First-principles data

| compound | system | method | remark | log_10 k(400 °C) for barrier crossing by the adsorbed reactant (k in s⁻¹) |
|---|---|---|---|---|
| hydroxylated α-cristobalite SiO2(101) (single silanols, 4.9 OH/nm²) | reaction O-ZnMe* + NH3 → O-Zn(NH2)* + CH4 (co-reactant's ligand exchange; following O-H* + ZnMe2 → O-ZnMe* + CH4; the grafted Zn is bonded to one O of the surface), simulation box cross-sectional area: 1.63 nm2 | transition-state theory on HSE06-D3(BJ)//r²SCAN+rVV10 with a ωB97M-V cluster correction | r2SCAN+rVV10 missed its lab check on barriers | 4.0 |